Formula; System; Theory; Remark; Formation energy for a defect charge of 0 [eV]
oxygen vacancy (V_O) in the vicinity of the Si4O5N2/Si(001) interface; 4.8 Å into a-Si4O5N2 from interface 2, 2 Si neighbors, EF = E_VBM(Si), O2 molecule reference; r²SCAN; "one site in one model; not checked against measurements"; 5.75